With r2SCAN+rVV10, we obtain for P42/nmc-phase ZrO2 whose cation sites are 6.25% Be and whose O sites are 3.12% vacant, the vacancies compensating the dopant (unstressed, disorder represented by a single Zr30Be2O62 quasirandom cell) (remark: not checked against measurements) a shortest lattice parameter of the pseudocubic cell of 5.069 angstrom, a bpc (apc ≤ bpc ≤ cpc) of 5.075 angstrom and a longest edge of the pseudocubic cell of 5.166 angstrom.
With PBEsol, we obtain for Er-substituted m-phase Hf0.5Zr0.5O2 (P21/c) with an Er cation fraction of 6.25% and a compensating O-vacancy fraction of 1.56% (on a (111) polar-phase template at 0% epitaxial strain, in its own energetically favored orientation, one Hf15Zr15Er2O63 quasirandom configuration) (remark: not checked against measurements; the monoclinic phase is strongly distorted) a shortest lattice parameter of the pseudocubic cell of 5.091 angstrom, a bpc (apc ≤ bpc ≤ cpc) of 5.185 angstrom and a longest edge of the pseudocubic cell of 5.379 angstrom.
With r2SCAN+rVV10, we obtain for Al-substituted m-phase HfO2 (P21/c) with an Al cation fraction of 6.25% and a compensating O-vacancy fraction of 1.56% (on a (001) polar-phase template at -1% epitaxial strain, in its own energetically favored orientation, one Hf30Al2O63 quasirandom configuration) (remark: not checked against measurements) a shortest lattice parameter of the pseudocubic cell of 4.948 angstrom, a bpc (apc ≤ bpc ≤ cpc) of 5.171 angstrom and a longest edge of the pseudocubic cell of 5.280 angstrom.
With PBEsol, we obtain for antipolar o-HfO2 (Pbca) with Zr substituted at 75% of the cation sites (unstressed, disorder represented by a single Zr24Hf8O64 quasirandom cell) a shortest lattice parameter of the pseudocubic cell of 5.014 angstrom, a bpc (apc ≤ bpc ≤ cpc) of 5.065 angstrom and a longest edge of the pseudocubic cell of 5.241 angstrom.
Calculations on monoclinic (P21/c) HfO2 with La on 6.25% of the cation sites, Sc on 6.25% of the cation sites and compensating vacancies on 3.12% of the O sites (stress-free, one quasi-random Hf28La2Sc2O62 cell) with r2SCAN (remark: not checked against measurements) yield a shortest lattice parameter of the pseudocubic cell of 5.153 angstrom, a bpc (apc ≤ bpc ≤ cpc) of 5.203 angstrom and a longest edge of the pseudocubic cell of 5.299 angstrom.
With LDA, we obtain for tetragonal Hf0.5Zr0.5O2:Sn (P42/nmc, Sn at 18.8% of cations) (unstressed, disorder represented by a single Hf13Zr13Sn6O64 quasirandom cell) (remark: not checked against measurements) a shortest lattice parameter of the pseudocubic cell of 5.029 angstrom, a bpc (apc ≤ bpc ≤ cpc) of 5.030 angstrom and a longest edge of the pseudocubic cell of 5.163 angstrom.
Calculations on the antipolar Pbca phase of ZrO2 with Mg substituted on 3.12% of the cation sites and 1.56% of the O sites vacant for charge compensation (on a (001) polar-phase template at -3% epitaxial strain, in its own energetically favored orientation, one Zr31MgO63 quasirandom configuration) with LDA (remark: not checked against measurements) yield a shortest lattice parameter of the pseudocubic cell of 4.864 angstrom, a bpc (apc ≤ bpc ≤ cpc) of 5.047 angstrom and a longest edge of the pseudocubic cell of 5.254 angstrom.
With r2SCAN, we obtain for P42/nmc-phase ZrO2 whose cation sites are 3.12% Sr and whose O sites are 1.56% vacant, the vacancies compensating the dopant (on a (111) polar-phase template at -1% epitaxial strain, in its own energetically favored orientation, one Zr31SrO63 quasirandom configuration) (remark: not checked against measurements) a shortest lattice parameter of the pseudocubic cell of 5.114 angstrom, a bpc (apc ≤ bpc ≤ cpc) of 5.114 angstrom and a longest edge of the pseudocubic cell of 5.243 angstrom.
With r2SCAN+rVV10, we obtain for the antipolar Pbca phase of Hf0.5Zr0.5O2 with Gd substituted on 6.25% of the cation sites and 1.56% of the O sites vacant for charge compensation (on a (001) polar-phase template at +1% epitaxial strain, in its own energetically favored orientation, one Hf15Zr15Gd2O63 quasirandom configuration) (remark: not checked against measurements) a shortest lattice parameter of the pseudocubic cell of 4.999 angstrom, a bpc (apc ≤ bpc ≤ cpc) of 5.108 angstrom and a longest edge of the pseudocubic cell of 5.321 angstrom.
Calculations on Ca-substituted m-phase ZrO2 (P21/c) with a Ca cation fraction of 3.12% and a compensating O-vacancy fraction of 1.56% (unstressed, disorder represented by a single Zr31CaO63 quasirandom cell) with r2SCAN+rVV10 (remark: not checked against measurements) yield a shortest lattice parameter of the pseudocubic cell of 5.143 angstrom, a bpc (apc ≤ bpc ≤ cpc) of 5.229 angstrom and a longest edge of the pseudocubic cell of 5.310 angstrom.
With r2SCAN+rVV10, we obtain for the antipolar Pbca phase of ZrO2 with Ba substituted on 3.12% of the cation sites and 1.56% of the O sites vacant for charge compensation (on a (001) polar-phase template at -1% epitaxial strain, in its own energetically favored orientation, one Zr31BaO63 quasirandom configuration) (remark: not checked against measurements) a shortest lattice parameter of the pseudocubic cell of 5.012 angstrom, a bpc (apc ≤ bpc ≤ cpc) of 5.139 angstrom and a longest edge of the pseudocubic cell of 5.238 angstrom.
With r2SCAN+rVV10, we obtain for Ge-doped monoclinic Hf0.5Zr0.5O2 (P21/c) with 6.25% of cation sites substituted (on a (001) polar-phase template at -3% epitaxial strain, in its own energetically favored orientation, one Hf15Zr15Ge2O64 quasirandom configuration) (remark: not checked against measurements) a shortest lattice parameter of the pseudocubic cell of 4.867 angstrom, a bpc (apc ≤ bpc ≤ cpc) of 5.119 angstrom and a longest edge of the pseudocubic cell of 5.395 angstrom.
Calculations on monoclinic (P21/c) HfO2 with Ce on 6.25% of the cation sites (clamped to the polar phase's (001) plane at +2% biaxial strain, in its own lowest orientation, one quasi-random Hf30Ce2O64 cell) with r2SCAN+rVV10 (remark: not checked against measurements) yield a shortest lattice parameter of the pseudocubic cell of 5.144 angstrom, a bpc (apc ≤ bpc ≤ cpc) of 5.147 angstrom and a longest edge of the pseudocubic cell of 5.357 angstrom.
With r2SCAN, we obtain for antipolar orthorhombic (Pbca) HfO2 (clamped to the polar phase's (111) plane at 0% biaxial strain, in its own lowest orientation) (remark: not checked against measurements) a shortest lattice parameter of the pseudocubic cell of 5.015 angstrom, a bpc (apc ≤ bpc ≤ cpc) of 5.062 angstrom and a longest edge of the pseudocubic cell of 5.236 angstrom.
With r2SCAN, we obtain for antipolar orthorhombic (Pbca) HfO2 with Ti on 6.25% of the cation sites (clamped to the polar phase's (111) plane at +2% biaxial strain, in its own lowest orientation, one quasi-random Hf30Ti2O64 cell) (remark: not checked against measurements) a shortest lattice parameter of the pseudocubic cell of 5.040 angstrom, a bpc (apc ≤ bpc ≤ cpc) of 5.088 angstrom and a longest edge of the pseudocubic cell of 5.267 angstrom.
With LDA, we obtain for monoclinic (P21/c) Hf0.5Zr0.5O2 with Sr on 3.12% of the cation sites and compensating vacancies on 1.56% of the O sites (stress-free, one quasi-random Zr16Hf15SrO63 cell) (remark: not checked against measurements) a shortest lattice parameter of the pseudocubic cell of 5.079 angstrom, a bpc (apc ≤ bpc ≤ cpc) of 5.174 angstrom and a longest edge of the pseudocubic cell of 5.241 angstrom.
Calculations on ZrO2:Ge (antipolar Pbca, 12.5% of cation sites, adjacent cation planes ⊥ polar-phase b filled sequentially) (variable-cell relaxation to zero stress, Zr28Ge4O64 supercell) with r2SCAN (remark: not checked against measurements) yield a shortest lattice parameter of the pseudocubic cell of 5.018 angstrom, a bpc (apc ≤ bpc ≤ cpc) of 5.078 angstrom and a longest edge of the pseudocubic cell of 5.239 angstrom.
With r2SCAN+rVV10, we obtain for P42/nmc-phase HfO2 whose cation sites are 3.12% Co and whose O sites are 1.56% vacant, the vacancies compensating the dopant (unstressed, disorder represented by a single Hf31CoO63 quasirandom cell) (remark: not checked against measurements) a shortest lattice parameter of the pseudocubic cell of 5.053 angstrom, a bpc (apc ≤ bpc ≤ cpc) of 5.053 angstrom and a longest edge of the pseudocubic cell of 5.164 angstrom.
With r2SCAN+rVV10, we obtain for Si-doped monoclinic Hf0.5Zr0.5O2 (P21/c) with 9.38% of cation sites substituted (unstressed, disorder represented by a single Zr15Hf14Si3O64 quasirandom cell) (remark: not checked against measurements; the monoclinic phase is strongly distorted) a shortest lattice parameter of the pseudocubic cell of 5.070 angstrom, a bpc (apc ≤ bpc ≤ cpc) of 5.092 angstrom and a longest edge of the pseudocubic cell of 5.349 angstrom.
With r2SCAN+rVV10, we obtain for the antipolar Pbca phase of HfO2 with Ba substituted on 3.12% of the cation sites and 1.56% of the O sites vacant for charge compensation (on a (111) polar-phase template at +1% epitaxial strain, in its own energetically favored orientation, one Hf31BaO63 quasirandom configuration) (remark: not checked against measurements) a shortest lattice parameter of the pseudocubic cell of 5.034 angstrom, a bpc (apc ≤ bpc ≤ cpc) of 5.097 angstrom and a longest edge of the pseudocubic cell of 5.270 angstrom.
With HSE06, we obtain for 6.25 cat.% Sr-doped monoclinic (P21/c) HfO2 with charge-compensating vacancies on 3.12% of the oxygen sites and the dopants filling consecutive cation planes perpendicular to the c axis of the polar phase (variable-cell relaxation to zero stress, Hf30Sr2O62 supercell) (remark: not checked against measurements) a shortest lattice parameter of the pseudocubic cell of 5.168 angstrom, a bpc (apc ≤ bpc ≤ cpc) of 5.192 angstrom and a longest edge of the pseudocubic cell of 5.309 angstrom.
Calculations on Ti-doped monoclinic Hf0.5Zr0.5O2 (P21/c) with 6.25% of cation sites substituted (on a (111) polar-phase template at 0% epitaxial strain, in its own energetically favored orientation, one Hf15Zr15Ti2O64 quasirandom configuration) with PBEsol (remark: not checked against measurements; the monoclinic phase is strongly distorted) yield a shortest lattice parameter of the pseudocubic cell of 5.052 angstrom, a bpc (apc ≤ bpc ≤ cpc) of 5.156 angstrom and a longest edge of the pseudocubic cell of 5.382 angstrom.
Calculations on polar orthorhombic (Pca21) ZrO2 with Ge on 6.25% of the cation sites (clamped to the polar phase's (001) plane at -1% biaxial strain, in its own lowest orientation, one quasi-random Zr30Ge2O64 cell) with LDA (remark: not checked against measurements) yield a shortest lattice parameter of the pseudocubic cell of 4.948 angstrom, a bpc (apc ≤ bpc ≤ cpc) of 5.054 angstrom and a longest edge of the pseudocubic cell of 5.176 angstrom.
Calculations on monoclinic (P21/c) ZrO2 with Ti on 12.5% of the cation sites (clamped to the polar phase's (111) plane at +2% biaxial strain, in its own lowest orientation, one quasi-random Zr28Ti4O64 cell) with LDA (remark: not checked against measurements) yield a shortest lattice parameter of the pseudocubic cell of 4.881 angstrom, a bpc (apc ≤ bpc ≤ cpc) of 5.044 angstrom and a longest edge of the pseudocubic cell of 5.258 angstrom.